DFT results

| compound | space group | functional | remark | bulk over shear modulus | longitudinal sound speed [km/s] | transverse sound speed [km/s] | mean sound speed [km/s] | Debye temperature [K] | minimum lattice thermal conductivity [W/(m K)] | measured |
|---|---|---|---|---|---|---|---|---|---|---|
| rhombohedral Y<sub>8</sub>As<sub>4</sub>P<sub>3</sub>S | R-3m | r²SCAN | metallic, and in good metals electrons carry most of the heat | 1.41 | 5.83 | 3.52 | 3.89 | 404 | 0.87 | - |
| Cu2V2O7 | C2/m | r²SCAN | - | 1.73 | 4.66 | 2.66 | 2.95 | 372 | 0.99 | - |
| Sr2PdSn2 | C2/m | r²SCAN | metallic, and in good metals electrons carry most of the heat | 2.02 | 3.68 | 2.01 | 2.24 | 217 | 0.45 | - |
| triclinic Hf<sub>7</sub>S<sub>12</sub> | P-1 | r²SCAN | metallic, and in good metals electrons carry most of the heat | 1.51 | 4.19 | 2.48 | 2.75 | 295 | 0.66 | - |
| Ba2PdCu3Ge4 | P-4m2 | r²SCAN | metallic, and in good metals electrons carry most of the heat | 1.95 | 3.86 | 2.13 | 2.37 | 259 | 0.61 | - |
| hexagonal Ti<sub>4</sub>GeC<sub>2</sub>As | P-6m2 | r²SCAN | metallic, and in good metals electrons carry most of the heat | 1.50 | 7.56 | 4.49 | 4.97 | 624 | 1.6 | - |
| orthorhombic CaLa<sub>5</sub>Mg<sub>6</sub> | Cmmm | r²SCAN | metallic, and in good metals electrons carry most of the heat | 1.71 | 3.81 | 2.18 | 2.42 | 228 | 0.45 | - |
| orthorhombic Fe<sub>5</sub>Zn | Cmmm | r²SCAN | metallic, and in good metals electrons carry most of the heat | 2.54 | 5.53 | 2.81 | 3.15 | 410 | 1.2 | - |
| tetragonal BaSr<sub>3</sub>Pt | I4mm | r2SCAN+rVV10 | metallic, and in good metals electrons carry most of the heat | 1.44 | 2.74 | 1.65 | 1.82 | 151 | 0.26 | - |
| monoclinic Ca<sub>2</sub>Rh<sub>3</sub>Ir<sub>3</sub>B<sub>4</sub> | P2/m | r²SCAN | metallic, and in good metals electrons carry most of the heat | 1.79 | 6.07 | 3.43 | 3.82 | 482 | 1.3 | - |
| Mg3Ru2ZnSn3 | P-62m | r²SCAN | metallic, and in good metals electrons carry most of the heat | 2.06 | 4.82 | 2.62 | 2.92 | 333 | 0.82 | - |
| monoclinic MgPTe<sub>3</sub> | C2/m | r2SCAN+rVV10 | - | 1.60 | 2.98 | 1.74 | 1.93 | 183 | 0.37 | - |
| trigonal CaMg(SO<sub>4</sub>)<sub>2</sub> | P-3m1 | r²SCAN | - | 1.98 | 6.92 | 3.80 | 4.24 | 545 | 1.5 | - |
| monoclinic Cu<sub>2</sub>Si | C2/c | r²SCAN | metallic, and in good metals electrons carry most of the heat | 2.78 | 5.40 | 2.66 | 2.99 | 389 | 1.1 | - |
| RuS | P4/nmm | r2SCAN+rVV10 | metallic, and in good metals electrons carry most of the heat | 1.98 | 4.25 | 2.34 | 2.61 | 296 | 0.73 | - |
| monoclinic RbAsSe<sub>2</sub> | C2/c | r2SCAN+rVV10 | - | 2.58 | 2.45 | 1.24 | 1.39 | 129 | 0.27 | - |
| YZrPt2 | P21/m | r²SCAN | metallic, and in good metals electrons carry most of the heat | 3.88 | 3.98 | 1.74 | 1.97 | 214 | 0.55 | - |
| MgCuGa5 | P4/mmm | r²SCAN | metallic, and in good metals electrons carry most of the heat | 7.54 | 3.66 | 1.23 | 1.40 | 162 | 0.51 | - |
| monoclinic BaPt(SO<sub>4</sub>)<sub>2</sub> | C2/m | r²SCAN | - | 2.31 | 3.33 | 1.75 | 1.95 | 231 | 0.60 | - |
| hexagonal Cs<sub>6</sub>K<sub>7</sub> | P6<sub>3</sub>/mmc | r²SCAN | metallic, and in good metals electrons carry most of the heat | 1.96 | 1.74 | 0.96 | 1.07 | 69 | 0.10 | - |
| cubic Ba<sub>2</sub>NF | Fd-3m | r²SCAN | - | 1.94 | 4.02 | 2.22 | 2.47 | 259 | 0.58 | - |
| CoN2F2 | P-3m1 | r2SCAN+rVV10 | - | 3.46 | 3.64 | 1.66 | 1.87 | 234 | 0.68 | - |
| orthorhombic AlGe | Imm2 | r²SCAN | metallic, and in good metals electrons carry most of the heat | 1.90 | 5.47 | 3.04 | 3.39 | 362 | 0.83 | - |
| hexagonal Ti<sub>2</sub>TaGaC<sub>2</sub> | P6<sub>3</sub>/mmc | r²SCAN | metallic, and in good metals electrons carry most of the heat | 1.42 | 6.68 | 4.02 | 4.45 | 567 | 1.5 | - |
| CuC10N3H9Cl2 | C2 | r2SCAN+rVV10 | - | 2.15 | 3.56 | 1.91 | 2.13 | 288 | 0.85 | - |
| Ba5Zn2In | I4/mcm | r²SCAN | metallic, and in good metals electrons carry most of the heat | 2.23 | 2.51 | 1.33 | 1.48 | 126 | 0.24 | - |
| triclinic C<sub>12</sub>H<sub>26</sub>N<sub>8</sub>O<sub>10</sub>Pt | P-1 | r2SCAN+rVV10 | - | 2.11 | 3.61 | 1.95 | 2.17 | 313 | 0.98 | - |
| monoclinic Ag(NH<sub>3</sub>)Br | P2<sub>1</sub>/m | r2SCAN+rVV10 | - | 2.55 | 2.66 | 1.35 | 1.51 | 190 | 0.53 | - |
| WFe2 | P63/mmc | r²SCAN | metallic, and in good metals electrons carry most of the heat | 1.91 | 5.53 | 3.07 | 3.42 | 435 | 1.2 | - |
| orthorhombic arsenious sulfide | Pnma | r2SCAN+rVV10 | - | 2.03 | 3.47 | 1.89 | 2.11 | 224 | 0.51 | As2S3 (amorphous): longitudinal speed of sound = 2.6 km/s (298 K), transverse speed of sound = 1.49 km/s (290 K), Debye temperature = 165 K (low-temperature limit) |
| orthorhombic Fe<sub>3</sub>Rh<sub>2</sub>Ir<sub>3</sub> | Pmmm | r²SCAN | metallic, and in good metals electrons carry most of the heat | 1.99 | 5.39 | 2.96 | 3.30 | 413 | 1.1 | - |
| pentlandite nonacobalt octasulfide | - | r²SCAN | metallic, and in good metals electrons carry most of the heat | 1.61 | 6.11 | 3.56 | 3.95 | 494 | 1.3 | - |